First-principles data

Cd2ZnS3 [C2], (100) surface, 12.0 Å film by revPBE → VBM depth below vacuum 5.98 eV